First-principles data

Within LDA, the (11-20) surface of PbSnSSe (R3m) (10.7 Å slab) (remark: doubtful: it includes the strain energy of another functional's geometry) is found to have a γ_surf of 0.56 J/m^2.